Calculated properties

r²SCAN+D4 gives Sb2SeTe2 in R3m a reciprocal of the direction-averaged inverse hole effective mass of 0.284 m₀.
GGA-PBEsol predicts that CsInI2 in P-3m1 has a reciprocal of the direction-averaged inverse hole effective mass of 1.241 m₀.
GGA-PBE gives LiSbSn2O6 in R3 a reciprocal of the direction-averaged inverse hole effective mass of 1.720 m₀, a G_H of 40.21 GPa, a Hill Young's modulus E_H of 104.3 GPa, a stiffness matrix element C11 of 154.5 GPa, a stiffness matrix element C12 of 85.02 GPa and a stiffness matrix element C13 of 39.80 GPa.
PBE+D3(BJ) gives a sheet of Tl2O in R-3m (layer number N = 1) a reciprocal of the direction-averaged inverse hole effective mass of 0.224 m₀.
PBE+D3(BJ) predicts that In3GaSe2S2 in Pm has a reciprocal of the direction-averaged inverse hole effective mass of 0.198 m₀, a G_H of 16.36 GPa, a Hill Young's modulus E_H of 41.31 GPa, a highest Γ-point phonon frequency of the simulation cell of 299.0 1/cm and a mixing energy relative to In3GaSe4 and In3GaS4 in the Pm structure of 5.487 meV/atom.
PBE+D4 predicts that In2AlP3 in P1 has a reciprocal of the direction-averaged inverse hole effective mass of 0.217 m₀.
GGA-PBE predicts that Al4As2PSb in Cm has a reciprocal of the direction-averaged inverse hole effective mass of 0.234 m₀, a G_H of 37.81 GPa, a Hill Young's modulus E_H of 94.91 GPa, a highest Γ-point phonon frequency of the simulation cell of 399.9 1/cm and a mixing energy relative to Al4As3Sb and Al4P3Sb in the Cm structure of 6.068 meV/atom.
r²SCAN predicts that Cd2PI in R3m has a reciprocal of the direction-averaged inverse hole effective mass of 0.175 m₀.